crystal; symmetry; system; functional; remark; result
post-reaction complex for the gas-phase ligand metathesis MoO2F2 + Al(CH3)3 → MoO2(CH3)F + Al(CH3)2F; -; S = 0; ωB97X-D3(BJ); -; "relative entropy at 298 K and 1 bar (vs. separated reactants) -172.6 J/(mol K); length of the additional O-Al bond between the two reactants 1.92 Å; order of the additional oxygen-aluminum bond between the two reacting species from Mayer analysis 0.54; sum of Hirshfeld charges on the atoms of the first reactant -0.08 e"
dissociative electron capture by gaseous FeH2(CO)2 to form the FeH2(CO)⁻ anion and neutral CO; -; -; PBE0-D3(BJ)//ωB97X-D3(BJ); not checked against measurements; 0 K thermochemical threshold energy -0.26 eV
Ru_4 on graphene; -; unreacted on the surface; rev-vdW-DF2; the same calculation in r2SCAN+rVV10 missed its lab check; energy of the heaped or upright form less the flat-lying form -0.15 eV
amorphous Al2O3 surface bearing 7.2 OH groups per nm²; -; reaction OH* + MeSO3H → O3SMe* + H2O (MeSO3H = methanesulfonic acid), 1.11 nm² slab cell, gas phase at 10 Pa; transition-state theory on optB88-vdW//r2SCAN+rVV10; "r2SCAN+rVV10 missed its lab check on sticking probabilities; an upper limit; no saddle was found; one patch of a glass that a learned potential made; the slab has a lower form; with estimated vibrations"; "log₁₀ of the net reaction rate per surface site (s⁻¹) at 150 °C, side reactions ignored 4.4; log₁₀ of the net reaction rate per surface site (s⁻¹) at 250 °C, side reactions ignored 4.2; log₁₀ of the net reaction rate per surface site (s⁻¹) at 350 °C, side reactions ignored 4.0; log₁₀ of the net reaction rate per surface site (s⁻¹) at 450 °C, side reactions ignored 3.8"
amorphous In2O3; -; "O atom (bonded to 3 In; 3.86 Å from the defect) at an O vacancy holding one H (charge +1; as H on metal; the missing O was bonded to 3 In; nearest metals In at 2.1 Å, In at 2.3 Å, In at 3.1 Å, In at 3.7 Å and In at 3.9 Å)"; HSE06 on r2SCAN geometries; "such values missed their lab check; a learned potential made the glass; includes a lasting rearrangement of the glass"; C_Q(¹⁷O) 4.03 MHz
intermetallic Sr2Pd2Al; Fdd2, no. 43; r2SCAN-relaxed structure, c < a < b; r2SCAN + SOC + Boltzmann transport with a constant mean free path; "the same calculation in r2SCAN missed its lab check; the mean Hall coefficient's sign depends on the scattering that is assumed"; "ordinary RH at 295 K (H ∥ a, low-field limit, negative if electron-like) -0.461 ×10⁻¹⁰ m³/C; initial slope dρ_H/dB of the ordinary Hall resistivity for B ∥ b at 295 K (negative if electron-like) 1.82 ×10⁻¹⁰ m³/C; ordinary weak-field Hall coefficient at 295 K with the field along the c axis (negative for electron-like carriers) 0.887 ×10⁻¹⁰ m³/C; ordinary Hall effect (OHE) coefficient averaged over orientations at 295 K (weak field, negative for electrons) 0.749 ×10⁻¹⁰ m³/C"
SiO2 (amorphous, Si-CH3 coverage 4.1 nm⁻²); -; "O atom (in a molecule with no bond to the surface; bonded to H and S; donating an H bond to O) of intact adsorbed MeSO3H, surface concentration Γ = 0.69 nm⁻²"; PBEsol ΔSCF on r2SCAN+rVV10 geometries; "not checked against measurements; one small patch, and a learned potential made the glass"; core-level O 1s binding-energy shift (relative to O bonded to H and S in gaseous MeSO3H) -2.07 eV
amidine formation on Rh(111) via Me-amd(ad) + NH3(ad) → HMe-amd(ad) + NH2(ad); -; HMe-amd: N,N'-dimethylacetamidine, Me-amd: N,N'-dimethylacetamidinate; rev-vdW-DF2; not checked against measurements; reaction energy with each species adsorbed separately 0.18 eV
the gas-phase ion-pair formation e⁻ + Mo(CO)4(NMe3) → Mo(CO)3(NMe3)⁻ + CO⁺ + e⁻; -; -; B2GP-PLYP-D3(BJ)//ωB97X-D3(BJ); not checked against measurements; 0 K thermochemical threshold energy 14.89 eV
the aqueous cleavage of the Si-O bond of Si(OH)2F-OSiH3 (a cluster model of SiO2) by two HF; -; 3 further explicit waters, etchant at 1 mol/L, its parts already together, associative path; ωB97M-V/SMD//B3LYP-D4; this method missed its lab check; "reactant-complex free energy at 25 °C, referenced to the free reactants 19.4 kJ/mol; ΔG_TS1 vs. isolated reactants (Si–F bond making plus 4 H transfers, T = 25 °C) 44.7 kJ/mol; free energy of intermediate 1 (adduct) at 25 °C with respect to the separated reactants 16.7 kJ/mol; free energy of the second transition state (2 hydrogen transfers) with respect to the isolated reactants at 25 °C 21.6 kJ/mol; Gibbs free energy change from the separated reactants to the second intermediate, an adduct, at 25 °C 19.9 kJ/mol; Gibbs free energy of TS3 (Si-O bond cleavage and H transfer) relative to the separated reactants at 25 °C 46.9 kJ/mol"
gas-phase proton-transfer reaction Pt(CH3)2(CO)2 + HCl → Pt(CH3)Cl(CO)2 + CH4; -; -; PBE0-D3(BJ)//ωB97X-D3(BJ); the same calculation in ωB97M-V missed its lab check on activation energies; enthalpy of activation at 298 K (singlet pathway, from separated reactants) 73.8 kJ/mol
amorphous InGaZnO4 cooled from the melt at 270 K/ps; -; "Ga atom (bonded to 4 O; 3.78 Å from the defect) at an O vacancy holding two H (charge 0; as two H on metals; the missing O was bonded to 3 Zn; nearest metals Zn at 1.6 Å, Zn at 2.1 Å, Zn at 2.3 Å, Zn at 3.1 Å and In at 3.7 Å)"; DFT-r2SCAN; "such values missed their lab check; a learned potential made the glass"; "NQCC C_Q for Ga-71 26.7 MHz; η (EFG) 0.43"
aluminum nitride (AlN); -; As_Al, lowest formation energy configuration for each q; DFT-HSE06; not checked against measurements; "(0/-2) defect level above the top of the valence band 4.57 eV; pressure dependence of the (0/-2) level above EV, d(ET − EV)/dP 22 meV/GPa; pressure coefficient of the energy separation from the (0/-2) level up to the CBM 22 meV/GPa"
gallium arsenide (GaAs); -; F_i, -1 charge state, 1 × 10²⁰ defects per cm³, excluding phonon scattering by free carriers; HSE06 (partly with r2SCAN force constants) + T-matrix and Boltzmann transport; "the same calculation in r2SCAN missed its lab check on dopants that give free carriers; the defect's scattering is probably a little low"; "κL at 200 K 35.2 W/(m K); κL at 400 K 20.6 W/(m K); κL at 600 K 14.5 W/(m K)"
amorphous Ga-Zn oxide (Ga:Zn = 1:5); -; "O atom (bonded to 5 Zn; 3.81 Å from the defect) at an O vacancy (charge +2; the missing O was bonded to 1 Ga and 2 Zn; nearest metals Zn at 2.0 Å, Ga at 2.0 Å, Zn at 2.5 Å, Zn at 3.2 Å and Ga at 3.2 Å)"; LAK on r2SCAN geometries; "such values missed their lab check; a learned potential made the glass"; C_Q(¹⁷O) -1.01 MHz
In-Ga-Zn oxide (amorphous, 1:3:6 metal atomic ratio); -; "Zn atom (bonded to 4 O; 2.09 Å from the defect) at an O vacancy holding two H (charge +2; as one H on metal and a hydroxyl; the missing O was bonded to 1 Ga and 3 Zn; nearest metals Ga at 1.7 Å, Zn at 2.0 Å, Zn at 2.1 Å, Zn at 2.4 Å and Ga at 3.3 Å)"; HSE06 on r2SCAN geometries; "such values missed their lab check; a learned potential made the glass; includes a lasting rearrangement of the glass"; ⁶⁷Zn quadrupolar coupling constant C_Q -16.4 MHz
aqueous [Nb(C4H4O6)(OH)3(H2O)]; -; "octahedral, singlet, ligand bound by 1 alcohol O and 1 carboxyl O, protonated at alcohol O and carboxyl O; ligand, in any protonation state: L-tartrate"; B3LYP-D4/C-PCM with 12 explicit outer waters; -; "mean bond length from Nb to the ligand's alcohol O 1.964 Å; average Nb–O bond distance for coordinated carboxy groups 2.140 Å; d_avg(Nb–OH) 1.896 Å; mean Nb–O(water) bond distance 2.328 Å; count of donated hydrogen bonds to outer-sphere water 5; total number of HBs accepted from the outer solvating waters 3"
N at the Ir(111)/β-Si3N4(0001) coincidence interface; -; solute on the most compressed Ir site, one per 1.60 nm², 25:3 cell match, 30° rotation, Si3N4 strain 3.2% and 3.2%; DFT-r2SCAN; "not checked against measurements; an idealized interface, with no sites tried inside the Si3N4; the solute relaxes over 1 Å off that site"; segregation energy from interstitial solution in bulk iridium (negative when the solute is bound) -2.42 eV
free-standing rutile (P42/mnm) SnO2(101) slab with 7 cation layers; -; without adsorbed species; LDA on r2SCAN+rVV10 geometries; not checked against measurements; "surface formation energy (mean of both faces) 1.80 J m-2; total energy referenced to the bulk rutile structure (space group P42/mnm) 436.6 meV per cation; magnitude of the vacuum potential step across the slab 0.00 eV"
surface dissociation step CH2CHCH* + * → CHCHCH* + H* on Co/Si-terminated CoSi2(110); -; -; RPBE//rev-vdW-DF2; -; activation energy from the adsorbed reactant 0.92 eV
an extra F atom in amorphous W2N; -; in one cell, at the highest saddle of the easiest endless path, with nearby atoms W 2.07, N 2.24, N 2.27, N 2.35, W 2.49 Å away, without zero-point energy; DFT-r2SCAN; "not checked against measurements; the glass itself settled at a site, which makes this unsure; a most stable site has a host atom moved to another place, and a lower one may have been missed; for H in metallic glasses such barriers are mostly above the measured ones; a learned potential made the glass"; Ea,diff 3.04 eV
surface reaction CH2C_ads → CH2_ads + C_ads over Ir(211); -; -; harmonic transition-state theory on RPBE//rev-vdW-DF2; -; "log10 of the forward rate constant in s⁻¹ at 200 °C -4.9; log10 of the forward rate constant in s⁻¹ at 300 °C -1.7; log10 of the forward rate constant in s⁻¹ at 400 °C 0.5; log10 of the backward rate constant in site⁻¹ s⁻¹ at 300 °C and unit coverages -2.2"
Si-terminated (021) surface of C49-TiSi2 containing one Br-on-Ti point defect at a depth of 4.5 Å; -; axes a < c < b, Br relaxes off the site; RPBE on rescaled rev-vdW-DF2 geometries; "the same calculation in rev-vdW-DF2 missed its lab check on pure metals; the real surface would probably be partly covered by its own adatoms; metastable, as a structure with a displaced host atom lies over 1 eV lower"; substitutional formation energy E_f (μ_Br from gaseous HBr minus 1/2 H2, μ_Ti from bulk solid Ti) 6.99 eV
a shorted capacitor of tetragonal (P4mm) KNbO3 (001) between Ir-ended IrAl(001) electrodes; -; 17 cation planes thick, ending in NbO2, CsCl-type IrAl strained to fit the film, abrupt single-domain model; r2SCAN+rVV10; "not checked against measurements; the electrode is strained by up to 6.1%; sensitive to the k-mesh; carriers spilled into the film in r2SCAN+rVV10, so barriers and fields reflect a pinned band edge, not the interface"; D-field in the middle of the film 27.9 μC/cm2
amorphous HfO2 with 6.7 OH per nm²; -; "reaction O-[C4H12NSi]* + HfCpCl3 → O-Hf(C5H5)Cl2* + [C4H12NSi]Cl (HfCpCl3 = trichloro(cyclopentadienyl)hafnium) at a full inhibitor layer of bis(dimethylamino)dimethylsilane (bound by SiMe2(NMe2)2 + H* → SiC4H12N* + C2H7N; 1.7 per nm²), 1.19 nm² cell, gas at 10 Pa"; transition-state theory on rev-vdW-DF2//r2SCAN+rVV10; "not checked against measurements; an unconfirmed saddle; one patch of a glass that a learned potential made; with estimated vibrations"; base-10 logarithm of the unimolecular rate constant from the adsorbed state in s⁻¹ at 250 °C -6.9
3C-SiC; -; In_C, charge state +2, 3 unpaired electrons, free-carrier scattering neglected, defect concentration 1 × 10²⁰ cm⁻³; r2SCAN + T-matrix and Boltzmann transport; "this method missed its lab check on dopants that give free carriers; leaves out scattering by the defect's spin or reorientation; may not be converged in the phonon mesh"; phonon thermal conductivity at 300 K with the defect's mass mismatch but unchanged force constants 197 W/(m K)
gas-phase reaction VH4 + NH3 → VH3(NH2) + H2; -; -; transition-state theory on ωB97M-V//PBE0-D3(BJ); "not checked against measurements; the reactants first form a complex; the barrier from the reactants' complex may be much higher"; "log10(k′/s⁻¹), with k′ the pseudo-first-order rate constant at 100 Pa co-reactant and 300 °C 6.5; log10(k′/s⁻¹), with k′ the pseudo-first-order rate constant at 100 Pa co-reactant and 400 °C 6.0"
the gas-phase dissociative electron attachment e⁻ + ZnHBr → ZnBr⁻ + H; -; -; ωB97M-V//ωB97X-D3(BJ); not checked against measurements; 0 K thermochemical threshold energy 1.13 eV
clean Ru(0001); -; "N atom (in C6H14NSi; bonded to 2 C and Si) of reacted SiH3(NiPr2) (split into C6H14NSi (on Ru) and 3 × H (on Ru)), surface concentration Γ = 0.99 nm⁻²"; RPBE ΔSCF on r2SCAN+rVV10 geometries; "its lab check passed, but had no case like this; other products may be lower"; N 1s binding energy (referenced to the Fermi level, calibrated to one measured line) 397.85 eV
gas-phase reaction TaF(OH)4 → TaF(OH)3 + OH; -; -; ωB97M-V//PBE0-D3(BJ); not checked against measurements; "reaction enthalpy for bond cleavage at 298 K 478.5 kJ/mol; Gibbs free energy change of the reaction at 298 K and 1 bar 424 kJ/mol; Gibbs free energy change of the reaction at 500 K and 1 bar 385 kJ/mol; Gibbs free energy change of the reaction at 700 K and 1 bar 347 kJ/mol"
In-Ga-Zn oxide (amorphous, 1:1:4 metal atomic ratio); -; "Ga atom (bonded to 4 O; 3.86 Å from the defect) at interstitial H (charge -1; as H on metal; nearest metals Zn at 1.6 Å, Zn at 1.9 Å, Zn at 2.6 Å, Zn at 2.8 Å and Zn at 2.9 Å)"; DFT-r2SCAN; "not checked against measurements; a learned potential made the glass; usually not the lowest form at this charge; includes a lasting rearrangement of the glass; without the cell's charged background, about 0.2 eV higher per unit of positive charge; with the core hole its sign may differ"; "initial-state chemical shift of the Ga 1s binding energy from its mean in the defect-free film 0.40 eV; ΔEB(Ga 1s, initial state) with respect to the same site in the defect-free cell 0.20 eV"
clean TiN(100); -; trimethoxy(propyl)silane adsorbed, 1.16 nm² surface unit cell; r2SCAN+rVV10; "not checked against measurements; crowded by its periodic images"; molecular adsorption energy (negative if bound) -2.31 eV